Simulation summary

According to WC, rhombohedral ordered Sn₀.₂Si₀.₃Ge₀.₅ in R3m, No. 160 (shear strain of +6.75% between the [010] and [001] directions) has a calculated energy band gap of 0.00 eV.

At the PBE level, orthorhombic ordered Ba₀.₅Sr₀.₅Hf₀.₅Ti₀.₅O₃ in Pmmm, No. 47 shows a calculated energy band gap of 2.34 eV.